First-principles data

crystal & space group & method & result \\
\hline
half-Heusler NbRhSn & - & PBEsol & modulus of rigidity (Hill average) 69.32 GPa; aggregate Young's modulus Y (VRH) 183.5 GPa; single-crystal elastic constant C11 261.2 GPa; single-crystal elastic constant C12 129.9 GPa; single-crystal elastic constant C44 71.86 GPa \\
Mn$_{2}$GaSi & No. 123 & PET-OMat-S (machine-learned potential) & modulus of rigidity (Hill average) 46.90 GPa; aggregate Young's modulus Y (VRH) 127.1 GPa; single-crystal elastic constant C11 313.4 GPa; single-crystal elastic constant C12 96.30 GPa; single-crystal elastic constant C13 100.2 GPa; single-crystal elastic constant C33 161.4 GPa \\
InGa2P2Sb & Imm2 & PET-OMAD-S (machine-learned potential) & modulus of rigidity (Hill average) 29.00 GPa; aggregate Young's modulus Y (VRH) 75.40 GPa; Hill-averaged Poisson ratio 0.300; empirically predicted hardness H$_{V}$ 4.379 GPa; isotropic aggregate V$_{P}$ 4.516 km s⁻¹; transverse elastic wave velocity in the polycrystal 2.414 km s⁻¹ \\
ZrAuAl$_{2}$ & No. 123 & PET-OMAD-S (machine-learned potential) & modulus of rigidity (Hill average) 60.53 GPa; aggregate Young's modulus Y (VRH) 155.2 GPa; single-crystal elastic constant C11 182.8 GPa; single-crystal elastic constant C12 97.51 GPa; single-crystal elastic constant C13 84.69 GPa; single-crystal elastic constant C33 171.9 GPa \\
calcium pyrovanadate (Ca$_{2}$V$_{2}$O$_{7}$) & No. 12 & PBEsol & modulus of rigidity (Hill average) 30.38 GPa; aggregate Young's modulus Y (VRH) 80.60 GPa; Hill-averaged Poisson ratio 0.326; isotropic aggregate V$_{P}$ 6.215 km s⁻¹; transverse elastic wave velocity in the polycrystal 3.156 km s⁻¹ \\
Ta3NbAs4 & C2 & r2SCAN & modulus of rigidity (Hill average) 101.5 GPa; aggregate Young's modulus Y (VRH) 257.2 GPa; ω$_{max}$(Γ) of the simulation cell 286.8 cm-1; formation energy referenced to the I41md phases of NbAs and TaAs -1.690 meV per atom; Hill-averaged Poisson ratio 0.267; isotropic aggregate V$_{P}$ 5.355 km s⁻¹ \\
BaZn2Si & R-3m & MACE-MPA-0 (machine-learned potential) & modulus of rigidity (Hill average) 18.62 GPa; aggregate Young's modulus Y (VRH) 48.32 GPa; single-crystal elastic constant C11 74.06 GPa; single-crystal elastic constant C12 29.81 GPa; single-crystal elastic constant C13 25.00 GPa; single-crystal elastic constant C33 55.50 GPa \\
La$_{6}$SnSiC$_{2}$ & No. 225 & PET-MAD-S 1.6 (machine-learned potential) & modulus of rigidity (Hill average) 42.85 GPa; aggregate Young's modulus Y (VRH) 106.3 GPa; single-crystal elastic constant C11 135.9 GPa; single-crystal elastic constant C12 34.26 GPa; single-crystal elastic constant C44 38.23 GPa; ω$_{max}$(Γ) of the simulation cell 430.1 cm-1 \\